First-principles data

formula, symmetry, case, functional, remark, E_f [eV]
monoclinic V5Se2S2, "C2/m, no. 12", "S_Se^0, 27-atom cell, from the pure elements", GGA-PBEsol, -, -0.67
CoPt2Ni2, I4mm, "neutral Co-on-Ni antisite (next to 4 Co, 4 Ni and 4 Pt), 25-atom cell, from the pure elements", MACE-MPA-0 (machine-learned potential), -, -0.08
trigonal Ti5NbC6, "P-3m1, no. 164", "O_i^0, 48-atom cell, from the pure elements", r2SCAN+D3(BJ), doubtful: it includes the strain energy of another functional's geometry, 2.01
Sn3Ge4SeTe6, Cm, "neutral Se-on-Te antisite (site 6 of 6), 42-atom cell, from the pure elements", GGA-PBEsol, -, -0.20
cubic MnCrVSi, "F-43m, no. 216", "Va_V^0, 32-atom cell, from the pure elements", r²SCAN, doubtful, 1.68
trigonal PdLi2Br6, "P-31m, no. 162", "Li_Br^0, 27-atom cell, from the pure elements", r2SCAN+rVV10, -, -1.31
TaNbW14, Cmmm, "neutral Ta-on-W antisite (site 4 of 6), 32-atom cell, from the pure elements", SG4, doubtful: it includes the strain energy of another functional's geometry, -0.37
In2AlPAs2, P1, "neutral In vacancy (site 4 of 4), 24-atom cell, from the pure elements", GGA-PBEsol, doubtful, 3.57
CaAsP2, P-1, "neutral As vacancy, 32-atom cell, from the pure elements", HSE, doubtful: it includes the strain energy of another functional's geometry, 1.39
monoclinic Ta2ZrMgO8, "P2, no. 3", "Mg_Ta^0 (site 2 of 2), 24-atom cell, from the pure elements", GGA-PBEsol, -, 8.88
tetragonal Ti4HfC5, "I4/m, no. 87", "Vac_C^0 (next to 1 Hf and 5 Ti), 40-atom cell, from the pure elements", r²SCAN, -, 0.90
cubic WCoSrBaO6, "F-43m, no. 216", "Vac_Sr^0, 40-atom cell, from the pure elements", GGA-PBEsol, not the ground state, 5.73